DFT results

Task: estimate the HSE06-D3(BJ)//r2SCAN+rVV10 result for the reaction Zr* + 4 F* + Hdmae(g) → Zr vacancy + ZrF3(dmae)(g) + HF(g) (dmae = 2-dimethylaminoethoxide) at a top Zr atom (originally bonded to 6 F) on β-phase ZrF4(100) (periodic surface cell, 1.54 nm² in area) (remark: r2SCAN+rVV10 missed its lab check on which materials etch).
Answer: overall reaction energy per atom removed 2.85 eV

Q: What does ωB97M-V//r2SCAN+rVV10 give for the etch reaction 1/2 In2O3(s) + 3 CF3COOH(g) → In(CF3COO)3(g) + 1.5 H2O(g) of bulk In2O3 [Ia-3] (remark: only r2SCAN+rVV10 has a lab check's verdict)?
A: The overall reaction energy per atom removed is 0.49 eV.

Task: estimate the ωB97M-V//r2SCAN+rVV10 result for the reaction Al* + 3 F* + CH3CN(g) → Al vacancy + AlF3(CH3CN)(g) at a top Al atom (originally bonded to 5 F) on α-AlF3(01-12) at its fivefold site (1.92 nm² cell) (remark: not checked against measurements).
Answer: overall reaction energy per atom removed 4.06 eV

Task: estimate the r2SCAN+rVV10 result for the reaction Hf* + 4 F* + CF3COOH(g) → Hf vacancy + HfF3(CF3COO)(g) + HF(g) at a top Hf atom (originally bonded to 6 F) on HfF4(100) surface (periodic surface cell, 1.52 nm² in area) (remark: this method missed its lab check on which materials etch).
Answer: overall reaction energy per atom removed 3.89 eV

Task: estimate the HSE06-D3(BJ)//r2SCAN+rVV10 result for the reaction Cu* + Hacac(g) → Cu vacancy holding 1 H + Cu(acac)(g) at a top Cu atom (originally bonded to 1 O) on Cu2O (111) surface, no adsorbates (periodic surface cell, 1.24 nm² in area) (remark: r2SCAN+rVV10 missed its lab check on which materials etch; its electronic state is in doubt).
Answer: overall reaction energy per atom removed 2.60 eV

Task: estimate the rev-vdW-DF2//r2SCAN+rVV10 result for the reaction Ga* + 3 F* + 2 CH4(g) → GaF(CH3)2(g) + 2 HF(g) at the added Ga atom (originally bonded to 6 F) on GaF3(01-12) with one added GaF3 unit (2.01 nm² cell) (remark: r2SCAN+rVV10 missed its lab check on which materials etch).
Answer: overall reaction energy per atom removed 3.64 eV

Q: What does r2SCAN+rVV10 give for the etch reaction LaF3(s) + 2 pyridine(g) → LaF3(py)2(g) (py = pyridine) of LaF3 (bulk) [P-3c1]?
A: The overall reaction energy per atom removed is 2.60 eV.

Q: What does RPBE//r2SCAN+rVV10 give for the etch reaction LiF(s) + HI(g) → LiI(g) + HF(g) of LiF (bulk) [Fm-3m] (remark: only r2SCAN+rVV10 has a lab check's verdict)?
A: The overall reaction energy per atom removed is 1.91 eV.

Q: What does RPBE//r2SCAN+rVV10 give for the reaction Co* + 2 Cl* + 2 CH4(g) → Co(CH3)2(g) + 2 HCl(g) at the added Co atom (originally bonded to 4 Cl) on CoCl2(10-14) with an extra CoCl2 formula unit (periodic surface cell, 1.49 nm² in area) (remark: r2SCAN+rVV10 missed its lab check on which materials etch; its electronic state is in doubt)?
A: The overall reaction energy per atom removed is 4.17 eV.

Task: estimate the HSE06-D3(BJ)//r2SCAN+rVV10 result for the reaction Al* + 3 F* + 2 PMe3(g) → Al vacancy + AlF3(PMe3)2(g) at a top Al atom (originally bonded to 4 F and 2 O) on amorphous AlOF (with surface reconstruction, 1.39 nm² surface cell) (remark: not checked against measurements; one site of one small amorphous model).
Answer: overall reaction energy per atom removed 2.98 eV

Task: estimate the ωB97M-V//r2SCAN+rVV10 result for the etch reaction AgCl(s) + HNMe2(g) → Ag(NMe2)(g) + HCl(g) of AgCl (bulk) [Fm-3m] (remark: only r2SCAN+rVV10 has a lab check's verdict).
Answer: overall reaction energy per atom removed 4.25 eV

Task: estimate the HSE06-D3(BJ)//r2SCAN+rVV10 result for the reaction Al* + 3 F* + 3 HI(g) → Al vacancy + AlI3(g) + 3 HF(g) at a top Al atom (originally bonded to 3 O and 3 F) on fluorinated α-Al2O3(0001) with 15.3 F/nm² (periodic surface cell, 1.37 nm² in area) (remark: r2SCAN+rVV10 missed its lab check on which materials etch).
Answer: overall reaction energy per atom removed 5.16 eV

Q: What does ωB97M-V//r2SCAN+rVV10 give for the etch reaction MnCl2(s) + 2 CO(g) → MnCl2(CO)2(g) of bulk MnCl2 [R-3m] (remark: only r2SCAN+rVV10 has a lab check's verdict; another spin state is close in energy)?
A: The overall reaction energy per atom removed is 1.90 eV.

Q: What does RPBE//r2SCAN+rVV10 give for the reaction In* + 3 F* + SiI4(g) → In vacancy + InF2I(g) + SiFI3(g) at a top In atom (originally bonded to 6 F) on InF3(01-12) (1.17 nm² cell) (remark: r2SCAN+rVV10 missed its lab check on which materials etch)?
A: The overall reaction energy per atom removed is 1.86 eV.

Task: estimate the ωB97M-V//r2SCAN+rVV10 result for the etch reaction ScF3(s) + 2 HCOOH(g) → ScF(HCOO)2(g) + 2 HF(g) of ScF3 (bulk) [Pm-3m] (remark: only r2SCAN+rVV10 has a lab check's verdict).
Answer: overall reaction energy per atom removed 3.31 eV

Q: What does rev-vdW-DF2//r2SCAN+rVV10 give for the reaction Y* + 3 F* + 3 Hhfac(g) → Y vacancy + Y(hfac)3(g) + 3 HF(g) at a top Y atom (originally bonded to 8 F) on YF3(010) surface (periodic surface cell, 1.66 nm² in area) (remark: r2SCAN+rVV10 missed its lab check on which materials etch)?
A: The overall reaction energy per atom removed is 4.04 eV.

Task: estimate the RPBE//r2SCAN+rVV10 result for the reaction Zr* + 4 F* + 2 CH4(g) → Zr vacancy + ZrF2(CH3)2(g) + 2 HF(g) at a top Zr atom (originally bonded to 6 F) on β-phase ZrF4(100) (periodic surface cell, 1.54 nm² in area) (remark: r2SCAN+rVV10 missed its lab check on which materials etch).
Answer: overall reaction energy per atom removed 5.40 eV

Task: estimate the rev-vdW-DF2//r2SCAN+rVV10 result for the reaction Zn* + 2 Cl* + 2 HCOOH(g) → Zn vacancy + Zn(HCOO)2(g) + 2 HCl(g) at a top Zn atom (originally bonded to 4 Cl) on δ-ZnCl2(100) (1.82 nm² cell) (remark: r2SCAN+rVV10 missed its lab check on which materials etch).
Answer: overall reaction energy per atom removed 3.09 eV

Task: estimate the r2SCAN+rVV10 result for the reaction Cu* + I* + HNMe2(g) → Cu vacancy + Cu(NMe2)(g) + HI(g) at a top Cu atom (originally bonded to 3 I) on CuI(110) surface (periodic surface cell, 1.52 nm² in area) (remark: this method missed its lab check on which materials etch; includes a rearrangement of the surface; the vacancy's form may be peculiar to r2SCAN+rVV10).
Answer: overall reaction energy per atom removed 5.59 eV

Task: estimate the HSE06-D3(BJ)//r2SCAN+rVV10 result for the reaction Ga* + 3 HCl(g) + 2 NH3(g) → Ga vacancy holding 3 H + GaCl3(NH3)2(g) at a top Ga atom (originally bonded to 3 O) on clean (010) facet of β-Ga2O3 (periodic surface cell, 1.37 nm² in area) (remark: not checked against measurements; the surface is metastable, as it has a lower form).
Answer: overall reaction energy per atom removed -6.07 eV

Q: What does r2SCAN+rVV10 give for the reaction Ba* + 2 F* + Sn(acac)2(g) → Ba vacancy + BaF(acac)(g) + SnF(acac)(g) at a top Ba atom (originally bonded to 7 F) on BaF2(111) surface (periodic surface cell, 1.48 nm² in area) (remark: this method missed its lab check on which materials etch)?
A: The overall reaction energy per atom removed is 5.50 eV.

Q: What does r2SCAN+rVV10 give for the reaction Cu* + Cl* + 2 CNCH3(g) → Cu vacancy + CuCl(CNCH3)2(g) at a top Cu atom (originally bonded to 3 Cl) on CuCl(110) surface (periodic surface cell, 1.60 nm² in area) (remark: not checked against measurements; the whole slab distorted, so it may not be the real surface)?
A: The overall reaction energy per atom removed is -0.25 eV.

Task: estimate the RPBE//r2SCAN+rVV10 result for the reaction Hf* + 4 Htfac(g) → Hf vacancy holding 4 H + Hf(tfac)4(g) (tfac = trifluoroacetylacetonate) at a top Hf atom (originally bonded to 6 O) on clean (-111) facet of m-HfO2 (periodic surface cell, 1.31 nm² in area) (remark: r2SCAN+rVV10 missed its lab check on which materials etch).
Answer: overall reaction energy per atom removed -1.06 eV

Q: What does rev-vdW-DF2//r2SCAN+rVV10 give for the reaction Sr* + 2 F* + 2 SiH4(g) → Sr vacancy + SrH2(g) + 2 SiH3F(g) at a top Sr atom (originally bonded to 7 F) on SrF2(111) surface (periodic surface cell, 1.29 nm² in area) (remark: r2SCAN+rVV10 missed its lab check on which materials etch)?
A: The overall reaction energy per atom removed is 8.61 eV.

Q: What does HSE06-D3(BJ)//r2SCAN+rVV10 give for the reaction Ca* + 2 F* + 2 HCl(g) → Ca vacancy + CaCl2(g) + 2 HF(g) at a top Ca atom (originally bonded to 7 F) on CaF2(111) surface (periodic surface cell, 1.52 nm² in area) (remark: r2SCAN+rVV10 missed its lab check on which materials etch)?
A: The overall reaction energy per atom removed is 5.86 eV.

Task: estimate the RPBE//r2SCAN+rVV10 result for the reaction Ni* + 2 Cl* + DME(g) → Ni vacancy + NiCl2(DME)(g) (DME = 1,2-dimethoxyethane) at a top Ni atom (originally bonded to 5 Cl) on NiCl2(10-14) (1.44 nm² cell) (remark: not checked against measurements).
Answer: overall reaction energy per atom removed 1.04 eV

Task: estimate the rev-vdW-DF2//r2SCAN+rVV10 result for the reaction Zn* + 2 F* + 2 SiBr4(g) → Zn vacancy + ZnBr2(g) + 2 SiFBr3(g) at a top Zn atom (originally bonded to 4 F and 1 O) on surface-fluorinated wurtzite ZnO(10-10), θ(F) = 11.9 nm⁻² (periodic surface cell, 1.34 nm² in area) (remark: r2SCAN+rVV10 missed its lab check on which materials etch; the surface is metastable, as it has a lower form).
Answer: overall reaction energy per atom removed -0.28 eV

Q: What does HSE06-D3(BJ)//r2SCAN+rVV10 give for the reaction Mg* + 2 Cl* + 2 THF(g) → Mg vacancy + MgCl2(THF)2(g) at a top Mg atom (originally bonded to 5 Cl) on MgCl2(10-14) surface (periodic surface cell, 1.56 nm² in area) (remark: not checked against measurements)?
A: The overall reaction energy per atom removed is 1.07 eV.

Task: estimate the RPBE//r2SCAN+rVV10 result for the reaction Cu* + 2 Cl* + 2 CH4(g) → Cu vacancy + Cu(CH3)2(g) + 2 HCl(g) at a top Cu atom (originally bonded to 4 Cl) on CuCl2(001) surface (periodic surface cell, 1.67 nm² in area) (remark: r2SCAN+rVV10 missed its lab check on which materials etch; a lower magnetic state may exist; its electronic state is in doubt).
Answer: overall reaction energy per atom removed 4.19 eV

Task: estimate the ωB97M-V//r2SCAN+rVV10 result for the etch reaction 1/2 Y2O3(s) + 3 HCl(g) + pyridine(g) → YCl3(py)(g) + 1.5 H2O(g) (py = pyridine) of Y2O3 (bulk) [Ia-3] (remark: only r2SCAN+rVV10 has a lab check's verdict).
Answer: overall reaction energy per atom removed -0.35 eV

Task: estimate the ωB97M-V//r2SCAN+rVV10 result for the reaction Sn* + 4 F* + HCOOH(g) → Sn vacancy + SnF3(HCOO)(g) + HF(g) at a top Sn atom (originally bonded to 5 O and 1 F) on fluorinated (110)-oriented rutile SnO2 with a surface fluorine concentration of 9.3 atoms nm⁻² (periodic surface cell, 1.29 nm² in area) (remark: r2SCAN+rVV10 missed its lab check on which materials etch; sensitive to the slab's thickness).
Answer: overall reaction energy per atom removed 5.80 eV

Q: What does rev-vdW-DF2//r2SCAN+rVV10 give for the etch reaction FeCl2(s) + 2 Hacac(g) → Fe(acac)2(g) + 2 HCl(g) of FeCl2 (bulk) [C2/m] (remark: only r2SCAN+rVV10 has a lab check's verdict)?
A: The overall reaction energy per atom removed is 1.42 eV.